DFT results

According to HSE (33% exact exchange) with PBEsol spin-orbit shift, ZnTe with P impurities at 10^17.65 cm⁻³, grown at 750 °C under conditions corresponding to 0.6 on a scale from anion-poor (0) to anion-rich (1) has an acceptor level measured from the valence-band edge of 0.0447 eV.
According to our DFT code (PBEsol), Cu: the Cu(100) surface with 1 Cu and 2 Si added, structure 9b3afb has a ΔE vs. initial structure of -0.28 eV.
At the r²SCAN level, gold shows a density of 18.65 g/cm^3, an E_coh of 3.42 eV atom⁻¹ and a DOS(E_F) of 0.268 per eV per atom. Measurements on it find a density of 19.3 g/cm³ (native gold) and a cohesive energy of 3.81 eV per atom (fcc).
According to r2SCAN+rVV10, delafossite ScAgO2 (R-3m) has a density of 5.63 g/cm^3 and an E_coh of 5.80 eV atom⁻¹.
At the VASP (PBEsol) level, Si with 3×10¹³ cm⁻³ Ga at +0.3% strain shows a dopant ionization energy of 43.2 meV and a freeze-out temperature of 54.9 K.
According to r²SCAN, Sc4Ba3O9 (R-3) has a density of 5.31 g/cm^3, a signed distance to the hull of all other phases (positive above) of -14 meV per atom and an E_coh of 6.50 eV atom⁻¹.
According to evGW0 from r2SCAN, InNaP2O7 (P21/c) has an E_g^dir (evGW₀) of 7.87 eV.
At the RPBE level, the (001) surface of Mn7Al10Pb2 (P4/nmm) shows a RPBE-calculated chlorine adsorption energy ΔE_Cl* of -0.51 eV.
At the HSE06, with the vacuum from r2SCAN+rVV10 level, the (011) surface of InSbO4 (P21/c) shows an ionization potential from the HSE06 hybrid functional of 8.91 eV and a depth of the HSE06 conduction band edge below the vacuum level at the most stable surface of 6.46 eV.
According to RPBE, the (0001) surface of Ru5V2ZrGe2 (R-3m) (remark: on the Zr side of (0001), nearest to Ru and Zr) has an E_ads(dissociated N2, adjacent fragments, RPBE) of -2.23 eV.
At the r²SCAN level, IrScB4 (Immm) shows a ΔH_f of -0.3 eV atom⁻¹.
At the PET-OMat, on slabs that it relaxed and DFT didn't level, EuBa2O3 (P-3m1) shows an area-weighted surface energy ⟨γ⟩ from the Wulff construction (MLIP-relaxed slabs, no DFT relaxation) of 0.24 J m-2, a Wulff area fraction of the predominant crystal form, from slabs optimized solely with a machine-learned interatomic potential of 100 %, an equilibrium crystal shape (ECS) flatness with MLFF-only slab relaxation of 1, a Wulff shape elongation (slabs relaxed with an MLIP only) of 1.02 and a sphericity Ψ of the Wulff construction from MLIP-relaxed slabs without DFT relaxation of 0.81.
At the PBE level, B2 RuHf shows a density of 13.55 g/cm^3, an E_coh of 7.35 eV atom⁻¹ and a DOS(E_F) of 0.20 per eV per atom.
According to optB86b-vdW, the (101) surface of Cu2CdI4 (I-42m) has a surface energy σ of 0.2 J m-2.
At the r²SCAN level, the (103) surface of Ru2ThGe2 (I4/mmm) shows a work function of 4.1 eV.
At the PBEsol interface line-up with HSE06 oxide band edges level, the NbC electrode on 2.2-nm-thick HfO2 and 0.4-nm-thick SiO2 with 1 aluminum atom(s) in the capping plane, 3 oxygen-plane and 4 contact-plane sites unoccupied, and 2 nitrogen atom(s) in the second plane shows a metal gate EWF of 4.77 eV.